* a free-standing (100) film of 6 cation layers cut from brookite (Pbca) TiO2, indexed on a 9.2 × 5.4 × 5.1 Å cell, with 1 × (O replaced by 2 F) on each face per 28 Å² cell: r²SCAN+rVV10 (remark: not checked against measurements) surface energy (mean of both faces, relative to the crystal and free HF and H2O at 0 K) 0.30 J/m², energy change from the bare film (per O replaced by 2 F, taking up HF and giving off H2O, negative if favorable) -1.869 eV, magnitude of the difference between its faces' vacuum levels 0.00 eV, change in ionisation energy from the bare film (from the bulk band edge, mean of both faces) 0.70 eV
* unsupported 6-cation-layer ZrO2 (001) slab cleaved from the tetragonal P42/nmc phase, indexing cell: 3.6 × 3.6 × 5.2 Å, surface substitution: 3 O by 2 N, substitutions per face: 1 per 26 Å² cell: r²SCAN+rVV10 (remark: not checked against measurements; it may have no barrier to the lower form; only metastable) surface energy (mean of both faces, relative to the crystal and free NH3 and H2O at 0 K) 5.62 J/m², energy relative to the bulk monoclinic (P21/c) phase and free NH3 and H2O at 0 K 1570.5 meV per cation, energy change from the bare film (per 3 O replaced by 2 N, taking up NH3 and giving off H2O, negative if favorable) 6.398 eV, energy above the lowest structure found for this film 161 meV per cation, magnitude of the difference between its faces' vacuum levels 0.01 eV, change in ionisation energy from the bare film (from the bulk band edge, mean of both faces) -1.98 eV